DFT results

r2SCAN+rVV10 run on Cl3LiTl2 (space group Pnma, orthorhombic) finished: calculated spin-orbit-corrected direct band-gap energy = 3.02 eV
r2SCAN+rVV10 run on Ag4SSe (space group I4_1md, tetragonal) finished: number of electrons in occupied 4d states per Ag atom = 9.8, silver 4d band centre (filled states only, valence band top at zero) = -4.02 eV, number of electrons in occupied 4p states per Se atom = 4.9, selenium 4p band centre (filled states only, valence band top at zero) = -3.27 eV, number of electrons in occupied 3p states per S atom = 4.9, sulfur 3p band centre (filled states only, valence band top at zero) = -3.12 eV
HSE run on Cd2F9LiRb3 (space group P-3m1, trigonal) finished: calculated band gap = 0.0 eV
r2SCAN+U run on Cu2NiO4Sn (space group P2/m, monoclinic) finished: magnitude of the spin contribution to the nickel magnetic moment in the presence of SOC = 1.69 μ_B
r2SCAN+U run on Sr2CrTaO6 (space group Fm-3m) finished: Curie–Weiss temperature = -150 K
r2SCAN shifted to the HSE06 gap run on BaGaLiO3 (space group Cmcm, orthorhombic) finished: static refractive index n(0) = 1.89, optical dielectric constant = 3.58, refractive index at a wavelength of 589 nm = 1.92, birefringence Δn at long wavelengths = 0.032, birefringence (λ = 589 nm) = 0.035, Abbe no. = 42
r²SCAN run on EuNpN3 (space group Imma) finished: ratio of absorption cross-section to particle volume for a small sphere suspended in water at wavelengths of 400 to 700 nm = 10 μm²/μm³, ratio of absorption cross-section to particle volume for a small sphere suspended in water at wavelengths of 700 to 1350 nm = 3.8 μm²/μm³
r²SCAN run on BaMg5Zn2 (space group Immm, orthorhombic) (remark: metallic, and in good metals electrons carry most of the heat) finished: ratio of bulk to shear moduli (K/G) = 2.08, compressional wave velocity = 4.26 km/s, shear sound velocity = 2.31 km/s, vm = 2.57 km/s, characteristic Debye temperature Θ = 262 K, minimum lattice thermal conductivity κ_min = 0.58 W m⁻¹ K⁻¹
r2SCAN+rVV10 run on Sr2BiSbS5 (space group Cmc21) finished: electron DOS mass mde = 0.43 m₀, effective density of states at the conduction band edge at 300 K = 7e+18 per cm³, energy of the next conduction band above the lowest one = 0.31 eV, valence-band hole effective mass = 0.62 m₀, density of states effective mass of holes = 1.6 m₀, effective density of states in the valence band at 300 K = 4.8e+19 per cm³
r²SCAN run on Cu2SSeSr (space group Cmcm, orthorhombic) finished: heat of formation = -1.0 eV/atom
r2SCAN+U run on stibivanite-2O (O5Sb2V) finished: elastic constant C44 = 12.2 GPa, elastic constant C55 = 27.1 GPa, elastic constant C66 = 36.1 GPa
r²SCAN run on Y2PdGe3 (space group Fmmm) finished: worst-axis ρ0λ = 28.4 ×10⁻¹⁶ Ω m²